{"formula": "Si", "sg": "Fd-3m", "case": "Ga on Si's site at the 30° Shockley partial, Burgers vector 1/6⟨112⟩, line along ⟨110⟩, glide plane (111), core structure: glide set, with its core atoms paired along the line, one defect per 15.4 Å of line", "xc": "HSE06 on r2SCAN geometries", "remark": "the same calculation in r2SCAN missed its lab check", "defect–dislocation binding energy at E_F = E_V + 0.16 eV, positive for attraction [eV]": 0.34, "defect–dislocation binding energy at E_F = E_V + 1.11 eV, positive for attraction [eV]": 0.27}
{"formula": "SiC", "sg": "P63mc", "case": "Si vacancy in the core of the Si-core 90° partial of Shockley type on the basal plane, 4H polytype, Burgers vector 1/3⟨1-100⟩, line along ⟨11-20⟩, glide plane (0001), core structure: glide set, with the single-period reconstruction, one defect per 12.3 Å of line", "xc": "DFT (r2SCAN)", "remark": "this method missed its lab check in Si; may include the metastable core's own relaxation; a neighbour fills the vacancy at the core or in the bulk", "binding energy to the dislocation in charge state +1 (positive = attractive) [eV]": 3.90, "binding energy to the dislocation in charge state +2 (positive = attractive) [eV]": 3.73, "binding energy to the dislocation in charge state 0 (positive = attractive) [eV]": 4.42, "binding energy to the dislocation in charge state -1 (positive = attractive) [eV]": 3.65}
{"formula": "GaAs", "sg": "F-43m", "case": "copper on the gallium sublattice at the As-core 30° Shockley partial dislocation, Burgers vector 1/6⟨112⟩, line along ⟨110⟩, glide plane (111), core structure: glide set, with its core atoms paired along the line, one defect per 16.0 Å of line", "xc": "HSE06 on r2SCAN geometries", "remark": "the same calculation in r2SCAN missed its lab check in Si; includes the potential of a charged line, which depends on the cell", "defect–dislocation binding energy at E_F = E_V + 0.12 eV, positive for attraction [eV]": 0.95, "defect–dislocation binding energy at E_F = E_V + 0.93 eV, positive for attraction [eV]": 0.69}